Computed values

- Ruddlesden–Popper Ba<sub>3</sub>Zr<sub>2</sub>O<sub>7</sub>: DD-r2SCANH with spin-orbit coupling DD-r2SCANH minimum direct gap minus fundamental gap 0.14 eV